| Crystal | Theory | Valence band step from Ge$_2$Sb$_2$Te$_5$ to ScCl$_3$ [eV] | Conduction band step from Ge$_2$Sb$_2$Te$_5$ to ScCl$_3$ [eV] |
|---|---|---|---|
| rhombohedral scandium chloride (0001)/trigonal GST(0001) heterojunction | r2SCAN+rVV10 with HSE06 band edges | -4.24 | 0.58 |